Relaxed structures from a DFT study of the etch step (*O)3SiF + HF(g) + MeOH(g) → (*O)2SiF2 + *OH + CH3OH(g) (HF breaking the Si-O back bond, with MeOH as the proton's relay) on amorphous SiO2 with 4.1 OH per nm²

They can include metastable forms, forms that only their symmetry keeps from distorting, and reference structures, such as a clean host or a free molecule. Many lattices were held, and may come from another functional. Learned potentials proposed many of the starting structures, and made any amorphous part.

A slab (1 C, 2 F, 16 H, 60 O and 29 Si atoms), relaxed in r2SCAN+rVV10 with the first 34 atoms held:
108
Lattice="12.0481 0 0 -0.1842 12.0409 0 0 0 27.5" pbc="T T F"
H 6.495 8.504 6
H 1.397 2.37 6.221
H 5.891 4.253 6.189
H 11.44 11.547 6.235
O 0.269 11.591 6.618
O 0.771 2.226 6.933
O 8.161 3.645 7.092
H 10.633 4.226 7.212
Si 6.606 3.958 7.436
Si 6.571 8.685 7.449
Si 0.771 0.764 7.654
O 7.192 10.182 7.743
H 2.94 4.14 7.884
Si 9.444 3.98 8.027
O 5.941 2.668 8.148
O 7.549 7.546 8.092
O 5.076 8.57 8.086
O 2.237 0.405 8.21
O 6.488 5.182 8.481
O 9.145 0.083 8.704
O 11.695 0.874 8.784
O 9.067 5.368 8.81
O 3.884 10.753 8.875
O 9.703 2.679 8.951
Si 7.654 6.183 8.968
Si 7.948 10.878 9
Si 3.326 0.06 9.347
Si 10.2 1.178 9.301
Si 4.285 9.267 9.312
O 8.806 9.659 9.647
O 2.968 8.441 9.835
O 6.863 11.426 10.101
O 5.329 9.28 10.562
O 2.308 11.819 10.685
Si 2.951 4.27 9.351
O 2.967 5.869 9.49
O 4.479 1.152 9.661
Si 5.35 2.52 9.651
O 4.324 3.712 9.999
O 1.728 3.577 10.193
O 7.33 6.479 10.516
Si 2.859 7.021 10.587
O 6.578 2.661 10.693
O 10.265 1.024 10.904
Si 9.274 9.521 11.193
O 1.444 6.8 11.343
O 10.822 9.895 11.384
O 4.162 7.03 11.572
Si 1.283 3.252 11.732
Si 7.159 11.542 11.707
O 11.724 3.049 11.777
O 9 8.044 11.755
O 9.054 3.131 11.892
Si 7.685 7.116 11.947
Si 4.987 8.402 11.911
Si 10.378 2.187 12.036
Si 7.526 2.558 12.013
O 8.385 10.554 12.071
Si 2.055 0.275 12.153
O 7.757 0.967 12.178
O 2.039 1.9 12.259
O 0.367 11.779 12.332
O 6.429 7.999 12.505
O 1.655 4.539 12.673
Si 11.636 10.412 12.677
O 5.977 11.138 12.748
Si 1.188 6.097 12.787
O 4.009 9.236 12.889
O 8.008 6.006 13.045
O 0.599 9.222 13.077
O 6.898 3.228 13.326
O 11.712 6.205 13.33
O 2.811 11.618 13.283
O 10.43 1.484 13.489
H 5.919 3.192 13.509
O 2.037 7.053 13.818
O 4.372 3.389 13.892
H 4.581 5.417 13.887
O 10.635 10.852 13.886
Si 3.434 10.283 13.98
Si 1.286 8.422 14.321
H 3.97 2.702 14.435
H 7.99 9.766 14.402
Si 6.137 11.008 14.374
Si 10.712 0.304 14.55
C 4.318 4.641 14.605
Si 8.324 6.158 14.638
H 8.142 3.964 14.846
O 9.673 7.069 14.796
O 7.114 9.777 14.811
Si 11.226 6.635 14.853
O 2.358 9.485 14.912
O 4.653 10.737 14.94
O 6.876 0.345 15.018
H 3.309 4.826 14.976
O 8.661 4.691 15.226
O 0.04 0.699 15.312
H 6.948 7.803 15.295
O 0.101 7.919 15.306
H 5.034 4.657 15.432
O 7.1 6.855 15.425
O 9.474 0.215 15.591
O 11.477 5.428 15.895
H 10.744 4.801 15.965
H 0.315 0.164 16.061
Si 8.031 0.691 16.082
F 8.002 2.244 16.318
F 7.726 0.005 17.461

A slab (1 C, 2 F, 16 H, 60 O and 29 Si atoms), relaxed in r2SCAN+rVV10 with the first 34 atoms held:
108
Lattice="12.0481 0 0 -0.1842 12.0409 0 0 0 27.5" pbc="T T F"
H 6.495 8.504 6
H 1.397 2.37 6.221
H 5.891 4.253 6.189
H 11.44 11.547 6.235
O 0.269 11.591 6.618
O 0.771 2.226 6.933
O 8.161 3.645 7.092
H 10.633 4.226 7.212
Si 6.606 3.958 7.436
Si 6.571 8.685 7.449
Si 0.771 0.764 7.654
O 7.192 10.182 7.743
H 2.94 4.14 7.884
Si 9.444 3.98 8.027
O 5.941 2.668 8.148
O 7.549 7.546 8.092
O 5.076 8.57 8.086
O 2.237 0.405 8.21
O 6.488 5.182 8.481
O 9.145 0.083 8.704
O 11.695 0.874 8.784
O 9.067 5.368 8.81
O 3.884 10.753 8.875
O 9.703 2.679 8.951
Si 7.654 6.183 8.968
Si 7.948 10.878 9
Si 3.326 0.06 9.347
Si 10.2 1.178 9.301
Si 4.285 9.267 9.312
O 8.806 9.659 9.647
O 2.968 8.441 9.835
O 6.863 11.426 10.101
O 5.329 9.28 10.562
O 2.308 11.819 10.685
Si 3.02 4.295 9.327
O 3.042 5.891 9.453
O 4.471 1.161 9.658
Si 5.36 2.511 9.66
O 4.382 3.741 9.998
O 1.807 3.595 10.142
O 7.311 6.455 10.518
Si 2.861 7.019 10.563
O 6.53 2.612 10.786
O 10.348 1.099 10.901
O 1.401 6.787 11.232
Si 9.173 9.476 11.227
O 11.729 3.291 11.528
O 10.643 10.034 11.523
O 4.127 7.035 11.59
O 9.035 3.189 11.726
Si 1.295 3.316 11.658
O 9.004 7.963 11.744
Si 7.088 11.502 11.707
Si 10.448 2.382 11.898
Si 4.982 8.394 11.924
Si 7.614 2.443 11.976
Si 7.675 7.054 11.97
Si 1.989 0.284 12.134
O 7.964 0.867 12.058
O 8.127 10.343 12.112
O 1.955 1.923 12.212
O 0.305 11.813 12.369
O 6.413 7.935 12.521
O 1.705 4.586 12.62
Si 1.16 6.131 12.696
O 5.829 11.373 12.715
Si 11.38 10.623 12.836
O 4.014 9.262 12.884
O 8.008 5.891 13.019
O 11.692 6.132 13.275
O 2.733 11.615 13.263
O 10.714 1.863 13.387
O 0.181 9.364 13.395
O 7.086 2.81 13.467
H 4.353 3.708 13.528
O 1.923 7.19 13.681
O 10.316 11.287 13.888
Si 3.358 10.278 13.964
Si 1.119 8.458 14.361
H 7.924 10.337 14.37
Si 5.922 11.357 14.372
Si 10.31 0.766 14.5
Si 8.516 5.631 14.536
C 4.209 3.874 14.598
O 9.166 4.142 14.664
H 3.545 4.725 14.743
Si 7.391 1.925 14.811
O 6.173 0.852 14.894
O 8.754 1.066 14.872
Si 11.291 6.42 14.852
O 9.703 6.698 14.92
O 2.267 9.477 14.871
O 7.124 10.428 14.898
O 4.527 10.787 14.944
H 4.085 1.94 15.081
H 5.164 4.074 15.083
O 3.563 2.743 15.216
H 10.006 4.128 15.155
H 2.157 2.782 15.253
F 1.158 2.916 15.315
O 0.091 7.718 15.386
O 7.205 5.84 15.46
H 0.269 4.484 15.593
H 11.966 1.589 15.735
O 11.571 5.09 15.741
O 11.247 0.941 15.793
F 7.204 2.84 16.079
H 7.25 5.528 16.367

A slab (1 C, 2 F, 16 H, 60 O and 29 Si atoms), relaxed in r2SCAN+rVV10 with the first 34 atoms held:
108
Lattice="12.0481 0 0 -0.1842 12.0409 0 0 0 27.5" pbc="T T F"
H 6.495 8.504 6
H 1.397 2.37 6.221
H 5.891 4.253 6.189
H 11.44 11.547 6.235
O 0.269 11.591 6.618
O 0.771 2.226 6.933
O 8.161 3.645 7.092
H 10.633 4.226 7.212
Si 6.606 3.958 7.436
Si 6.571 8.685 7.449
Si 0.771 0.764 7.654
O 7.192 10.182 7.743
H 2.94 4.14 7.884
Si 9.444 3.98 8.027
O 5.941 2.668 8.148
O 7.549 7.546 8.092
O 5.076 8.57 8.086
O 2.237 0.405 8.21
O 6.488 5.182 8.481
O 9.145 0.083 8.704
O 11.695 0.874 8.784
O 9.067 5.368 8.81
O 3.884 10.753 8.875
O 9.703 2.679 8.951
Si 7.654 6.183 8.968
Si 7.948 10.878 9
Si 3.326 0.06 9.347
Si 10.2 1.178 9.301
Si 4.285 9.267 9.312
O 8.806 9.659 9.647
O 2.968 8.441 9.835
O 6.863 11.426 10.101
O 5.329 9.28 10.562
O 2.308 11.819 10.685
Si 3.012 4.292 9.329
O 3.006 5.888 9.46
O 4.471 1.164 9.662
Si 5.364 2.516 9.671
O 4.384 3.749 9.993
O 1.808 3.574 10.147
O 7.305 6.44 10.523
Si 2.85 7.019 10.571
O 6.512 2.619 10.833
O 10.337 1.093 10.902
Si 9.201 9.473 11.215
O 1.404 6.791 11.27
O 11.727 3.275 11.539
O 10.683 10.006 11.501
O 4.136 7.023 11.575
Si 1.295 3.307 11.665
O 9.004 7.96 11.713
Si 7.103 11.479 11.705
O 9.028 3.18 11.758
Si 10.443 2.369 11.906
Si 4.965 8.397 11.911
Si 7.605 2.435 12.023
Si 7.659 7.08 11.958
Si 2.004 0.278 12.142
O 7.938 0.856 12.077
O 8.181 10.359 12.104
O 1.955 1.915 12.226
O 0.329 11.787 12.386
O 6.408 7.987 12.502
O 1.712 4.573 12.624
Si 1.174 6.119 12.734
O 5.851 11.276 12.708
O 3.959 9.25 12.845
Si 11.413 10.578 12.826
O 7.959 5.993 13.096
O 11.714 6.118 13.329
O 2.766 11.632 13.277
O 10.697 1.843 13.395
O 0.216 9.316 13.369
O 7.147 2.767 13.55
H 4.282 3.803 13.653
O 1.96 7.168 13.711
O 10.341 11.233 13.879
Si 3.356 10.263 13.955
Si 1.149 8.44 14.372
Si 5.953 11.235 14.358
Si 10.354 0.712 14.494
H 8.014 10.353 14.491
C 4.14 3.914 14.731
Si 8.293 6.242 14.683
O 9.709 7.057 14.79
O 6.23 0.714 14.88
O 8.801 0.986 14.899
Si 7.413 1.814 14.856
H 3.597 4.837 14.931
Si 11.222 6.518 14.857
O 2.269 9.488 14.878
O 7.13 10.241 14.864
O 4.561 10.677 14.934
H 3.729 1.987 15.047
H 5.101 3.941 15.245
H 7.043 8.042 15.226
O 3.332 2.841 15.259
H 1.925 2.981 15.29
O 8.453 4.784 15.346
F 0.928 3.105 15.356
O 7.123 7.094 15.395
O 0.133 7.73 15.414
O 11.349 0.855 15.745
H 11.947 4.543 15.713
H 11.914 1.643 15.765
O 11.264 5.225 15.826
H 9.22 4.676 15.923
F 7.22 2.631 16.177

A slab (1 C, 2 F, 16 H, 60 O and 29 Si atoms), relaxed in r2SCAN+rVV10 with the first 34 atoms held:
108
Lattice="12.0481 0 0 -0.1842 12.0409 0 0 0 27.5" pbc="T T F"
H 6.495 8.504 6
H 1.397 2.37 6.221
H 5.891 4.253 6.189
H 11.44 11.547 6.235
O 0.269 11.591 6.618
O 0.771 2.226 6.933
O 8.161 3.645 7.092
H 10.633 4.226 7.212
Si 6.606 3.958 7.436
Si 6.571 8.685 7.449
Si 0.771 0.764 7.654
O 7.192 10.182 7.743
H 2.94 4.14 7.884
Si 9.444 3.98 8.027
O 5.941 2.668 8.148
O 7.549 7.546 8.092
O 5.076 8.57 8.086
O 2.237 0.405 8.21
O 6.488 5.182 8.481
O 9.145 0.083 8.704
O 11.695 0.874 8.784
O 9.067 5.368 8.81
O 3.884 10.753 8.875
O 9.703 2.679 8.951
Si 7.654 6.183 8.968
Si 7.948 10.878 9
Si 3.326 0.06 9.347
Si 10.2 1.178 9.301
Si 4.285 9.267 9.312
O 8.806 9.659 9.647
O 2.968 8.441 9.835
O 6.863 11.426 10.101
O 5.329 9.28 10.562
O 2.308 11.819 10.685
Si 3.019 4.297 9.326
O 3.039 5.894 9.452
O 4.471 1.161 9.657
Si 5.36 2.512 9.661
O 4.383 3.743 9.995
O 1.805 3.601 10.144
O 7.305 6.457 10.517
Si 2.86 7.019 10.565
O 6.531 2.612 10.787
O 10.35 1.108 10.902
O 1.405 6.783 11.244
Si 9.175 9.477 11.225
O 11.727 3.307 11.529
O 10.647 10.03 11.522
O 4.129 7.034 11.588
O 9.031 3.193 11.737
Si 1.295 3.32 11.659
O 9.002 7.963 11.739
Si 7.091 11.502 11.707
Si 10.449 2.393 11.897
Si 4.98 8.395 11.922
Si 7.61 2.442 11.981
Si 7.673 7.056 11.965
Si 1.988 0.285 12.133
O 7.964 0.867 12.059
O 8.132 10.345 12.109
O 1.938 1.919 12.202
O 0.307 11.806 12.374
O 6.409 7.935 12.528
O 1.716 4.582 12.629
Si 1.17 6.126 12.711
O 5.833 11.365 12.715
Si 11.38 10.619 12.838
O 4.01 9.26 12.882
O 8.004 5.899 13.022
O 11.706 6.122 13.299
O 2.736 11.619 13.263
O 10.719 1.874 13.387
O 0.176 9.359 13.4
O 7.075 2.801 13.472
O 1.932 7.192 13.69
H 4.754 4.198 13.857
O 10.31 11.289 13.884
Si 3.357 10.281 13.961
Si 1.122 8.46 14.366
H 7.966 10.404 14.436
Si 5.927 11.344 14.371
Si 10.321 0.773 14.494
Si 8.487 5.715 14.565
O 9.072 4.21 14.737
Si 7.391 1.922 14.818
O 3.513 2.844 14.845
C 4.246 4.087 14.818
O 6.189 0.831 14.898
O 8.767 1.075 14.875
H 3.513 4.885 14.933
Si 11.279 6.44 14.863
O 9.7 6.771 14.887
O 2.267 9.484 14.871
O 7.116 10.389 14.891
O 4.535 10.768 14.942
H 4.107 2.098 14.996
H 2.141 2.887 15.207
H 9.853 4.175 15.314
F 1.165 2.997 15.425
O 0.1 7.725 15.397
H 4.972 4.133 15.632
O 7.241 5.962 15.567
H 0.205 4.514 15.661
H 6.915 6.861 15.665
O 11.279 0.924 15.775
H 11.96 1.612 15.751
O 11.509 5.126 15.787
F 7.186 2.816 16.092

A slab (1 C, 2 F, 16 H, 60 O and 29 Si atoms), relaxed in r2SCAN+rVV10 with the first 34 atoms held:
108
Lattice="12.0481 0 0 -0.1842 12.0409 0 0 0 27.5" pbc="T T F"
H 6.495 8.504 6
H 1.397 2.37 6.221
H 5.891 4.253 6.189
H 11.44 11.547 6.235
O 0.269 11.591 6.618
O 0.771 2.226 6.933
O 8.161 3.645 7.092
H 10.633 4.226 7.212
Si 6.606 3.958 7.436
Si 6.571 8.685 7.449
Si 0.771 0.764 7.654
O 7.192 10.182 7.743
H 2.94 4.14 7.884
Si 9.444 3.98 8.027
O 5.941 2.668 8.148
O 7.549 7.546 8.092
O 5.076 8.57 8.086
O 2.237 0.405 8.21
O 6.488 5.182 8.481
O 9.145 0.083 8.704
O 11.695 0.874 8.784
O 9.067 5.368 8.81
O 3.884 10.753 8.875
O 9.703 2.679 8.951
Si 7.654 6.183 8.968
Si 7.948 10.878 9
Si 3.326 0.06 9.347
Si 10.2 1.178 9.301
Si 4.285 9.267 9.312
O 8.806 9.659 9.647
O 2.968 8.441 9.835
O 6.863 11.426 10.101
O 5.329 9.28 10.562
O 2.308 11.819 10.685
Si 3.014 4.295 9.328
O 2.997 5.891 9.456
O 4.472 1.167 9.664
Si 5.365 2.52 9.672
O 4.389 3.757 9.987
O 1.816 3.573 10.151
O 7.317 6.421 10.535
Si 2.842 7.018 10.573
O 6.523 2.63 10.825
O 10.345 1.088 10.903
Si 9.204 9.475 11.213
O 1.402 6.782 11.284
O 11.738 3.271 11.541
O 10.696 9.986 11.492
O 4.134 7.021 11.57
Si 1.308 3.304 11.669
O 8.998 7.964 11.711
Si 7.111 11.489 11.702
O 9.05 3.185 11.753
Si 10.458 2.365 11.904
Si 4.951 8.396 11.906
Si 7.62 2.446 12.008
Si 7.648 7.094 11.96
Si 2.018 0.275 12.147
O 7.951 0.866 12.058
O 8.193 10.373 12.102
O 1.951 1.907 12.226
O 0.344 11.768 12.383
O 6.401 8.01 12.488
O 1.707 4.565 12.638
O 5.865 11.311 12.72
Si 1.18 6.11 12.755
O 3.956 9.258 12.836
Si 11.442 10.549 12.81
O 7.925 6.069 13.171
O 2.779 11.623 13.275
O 10.714 1.828 13.398
O 11.722 6.122 13.365
O 0.233 9.29 13.368
O 7.201 2.778 13.547
O 1.976 7.164 13.714
O 10.372 11.199 13.87
Si 3.367 10.265 13.955
Si 1.174 8.429 14.378
Si 5.955 11.277 14.366
Si 10.359 0.671 14.464
H 8.064 10.543 14.563
Si 8.251 6.504 14.717
O 9.722 7.187 14.739
O 8.802 0.921 14.846
Si 7.443 1.809 14.832
O 6.247 0.739 14.929
Si 11.203 6.558 14.871
O 2.283 9.49 14.885
O 7.175 10.307 14.859
O 4.591 10.653 14.933
H 7.231 8.529 15.079
H 5.131 5.429 15.343
O 4.609 6.798 15.339
O 7.173 7.577 15.298
F 5.63 4.575 15.409
H 5.486 7.238 15.395
O 0.169 7.721 15.437
O 11.334 0.75 15.747
O 8.308 5.202 15.665
H 7.469 4.716 15.765
O 11.196 5.284 15.865
F 7.45 2.676 16.141
H 10.306 4.972 16.091
H 11.475 1.598 16.176
H 2.881 6.622 16.413
C 3.871 7.061 16.54
H 3.77 8.137 16.696
H 4.356 6.605 17.409

A slab (1 F, 11 H, 59 O and 29 Si atoms), relaxed in r2SCAN+rVV10 with the first 34 atoms held:
100
Lattice="12.0481 0 0 -0.1842 12.0409 0 0 0 27.5" pbc="T T F"
H 6.495 8.504 6
H 1.397 2.37 6.221
H 5.891 4.253 6.189
H 11.44 11.547 6.235
O 0.269 11.591 6.618
O 0.771 2.226 6.933
O 8.161 3.645 7.092
H 10.633 4.226 7.212
Si 6.606 3.958 7.436
Si 6.571 8.685 7.449
Si 0.771 0.764 7.654
O 7.192 10.182 7.743
H 2.94 4.14 7.884
Si 9.444 3.98 8.027
O 5.941 2.668 8.148
O 7.549 7.546 8.092
O 5.076 8.57 8.086
O 2.237 0.405 8.21
O 6.488 5.182 8.481
O 9.145 0.083 8.704
O 11.695 0.874 8.784
O 9.067 5.368 8.81
O 3.884 10.753 8.875
O 9.703 2.679 8.951
Si 7.654 6.183 8.968
Si 7.948 10.878 9
Si 3.326 0.06 9.347
Si 10.2 1.178 9.301
Si 4.285 9.267 9.312
O 8.806 9.659 9.647
O 2.968 8.441 9.835
O 6.863 11.426 10.101
O 5.329 9.28 10.562
O 2.308 11.819 10.685
Si 3.017 4.299 9.33
O 3.032 5.895 9.458
O 4.472 1.16 9.657
Si 5.359 2.512 9.659
O 4.381 3.742 9.993
O 1.803 3.611 10.157
O 7.308 6.461 10.516
Si 2.863 7.022 10.572
O 6.54 2.608 10.774
O 10.342 1.092 10.903
Si 9.177 9.471 11.222
O 1.412 6.791 11.265
O 11.727 3.278 11.547
O 10.65 10.029 11.501
O 4.136 7.034 11.588
O 9.039 3.172 11.748
Si 1.295 3.32 11.671
O 9.005 7.961 11.747
Si 7.086 11.497 11.708
Si 10.451 2.362 11.916
Si 4.981 8.397 11.925
Si 7.607 2.44 11.976
Si 7.671 7.056 11.968
Si 1.999 0.291 12.134
O 7.953 0.862 12.075
O 8.132 10.339 12.111
O 1.96 1.928 12.214
O 0.31 11.825 12.348
O 6.417 7.95 12.523
O 1.682 4.584 12.651
Si 1.162 6.134 12.728
O 5.828 11.351 12.714
Si 11.4 10.623 12.803
O 4.004 9.257 12.881
O 7.993 5.892 13.018
O 11.689 6.165 13.304
O 0.222 9.37 13.342
O 2.736 11.611 13.258
O 10.733 1.823 13.402
O 7.061 2.815 13.46
O 1.923 7.187 13.722
O 10.338 11.267 13.867
Si 3.367 10.286 13.964
H 7.787 10.104 14.202
Si 1.133 8.487 14.351
Si 5.934 11.34 14.372
Si 10.28 0.723 14.493
Si 8.525 5.636 14.529
O 9.239 4.169 14.587
Si 7.36 1.925 14.795
O 6.202 0.816 14.918
O 8.759 1.125 14.889
Si 11.251 6.524 14.853
O 9.663 6.767 14.873
O 2.273 9.496 14.88
O 7.18 10.448 14.867
O 4.545 10.76 14.944
H 10.04 4.125 15.129
O 0.068 7.807 15.383
O 7.305 5.782 15.573
O 11.212 0.802 15.813
O 11.529 5.234 15.823
F 7.191 2.88 16.046
H 7.005 4.968 15.987
H 0.373 5.076 16.142
H 10.871 1.265 16.58

A slab (2 F, 12 H, 59 O and 29 Si atoms), relaxed in r2SCAN+rVV10 with the first 34 atoms held:
102
Lattice="12.0481 0 0 -0.1842 12.0409 0 0 0 27.5" pbc="T T F"
H 6.495 8.504 6
H 1.397 2.37 6.221
H 5.891 4.253 6.189
H 11.44 11.547 6.235
O 0.269 11.591 6.618
O 0.771 2.226 6.933
O 8.161 3.645 7.092
H 10.633 4.226 7.212
Si 6.606 3.958 7.436
Si 6.571 8.685 7.449
Si 0.771 0.764 7.654
O 7.192 10.182 7.743
H 2.94 4.14 7.884
Si 9.444 3.98 8.027
O 5.941 2.668 8.148
O 7.549 7.546 8.092
O 5.076 8.57 8.086
O 2.237 0.405 8.21
O 6.488 5.182 8.481
O 9.145 0.083 8.704
O 11.695 0.874 8.784
O 9.067 5.368 8.81
O 3.884 10.753 8.875
O 9.703 2.679 8.951
Si 7.654 6.183 8.968
Si 7.948 10.878 9
Si 3.326 0.06 9.347
Si 10.2 1.178 9.301
Si 4.285 9.267 9.312
O 8.806 9.659 9.647
O 2.968 8.441 9.835
O 6.863 11.426 10.101
O 5.329 9.28 10.562
O 2.308 11.819 10.685
Si 2.955 4.269 9.353
O 2.977 5.868 9.49
Si 5.349 2.515 9.64
O 4.482 1.147 9.661
O 4.326 3.704 10.008
O 1.725 3.583 10.19
O 7.352 6.463 10.532
O 6.632 2.645 10.608
Si 2.862 7.019 10.589
O 10.254 1.017 10.904
Si 9.274 9.534 11.2
O 1.452 6.792 11.35
O 10.828 9.885 11.392
O 4.166 7.032 11.569
Si 1.291 3.253 11.733
Si 7.155 11.562 11.71
O 11.733 3.04 11.781
O 8.979 8.063 11.784
O 9.063 3.131 11.855
Si 4.978 8.408 11.914
Si 10.382 2.184 12.03
Si 7.525 2.58 11.96
Si 7.674 7.124 11.961
O 8.413 10.607 12.058
Si 2.066 0.281 12.155
O 7.687 1 12.222
O 2.058 1.906 12.247
O 0.371 11.792 12.329
O 6.419 8.004 12.511
O 1.673 4.535 12.674
Si 11.653 10.416 12.674
O 5.992 11.112 12.75
Si 1.213 6.094 12.802
O 4.004 9.244 12.887
O 7.953 6.004 13.095
O 0.631 9.236 13.064
O 6.779 3.326 13.181
H 6.924 4.284 13.19
O 2.82 11.622 13.28
O 11.737 6.194 13.351
O 10.403 1.479 13.481
O 2.057 7.063 13.821
O 10.654 10.853 13.889
Si 3.447 10.297 13.983
Si 1.313 8.438 14.314
Si 6.155 11.012 14.377
Si 10.725 0.309 14.544
H 8.046 9.82 14.502
Si 8.337 6.244 14.685
O 9.695 7.136 14.732
O 7.137 9.789 14.831
Si 11.243 6.674 14.854
O 2.375 9.5 14.917
O 4.674 10.736 14.94
O 6.902 0.354 15
O 0.049 0.737 15.284
O 8.727 4.818 15.338
H 6.946 7.893 15.3
O 0.116 7.957 15.294
H 8.13 4.065 15.399
O 7.129 6.955 15.467
O 9.493 0.213 15.595
O 11.447 5.508 15.946
H 0.352 0.237 16.045
Si 8.054 0.741 16.045
H 10.696 4.905 16.034
F 8.06 2.314 16.18
F 7.732 0.168 17.468
